We ran optPBE-vdW on SnGeSSe3 (P21/m) and found that its mean atomic volume is 25.3 Å³ per atom. When W<sub>2</sub>S<sub>2</sub>SeTe (No. 156) (-1% biaxial strain in the (0001) plane) is calculated with rev-vdW-DF2, the calculated smallest valence-to-conduction band gap at the same k-point is 1.412 eV. When In<sub>3</sub>Al<sub>3</sub>As<sub>4</sub>P<sub>2</sub> (No. 8) is calculated with SCAN, the calculated smallest valence-to-conduction band gap at the same k-point is 1.264 eV. When Cs<sub>3</sub>Rb<sub>2</sub>CuBiSb (No. 160) is calculated with GGA-PBEsol, the calculated smallest valence-to-conduction band gap at the same k-point is 1.061 eV.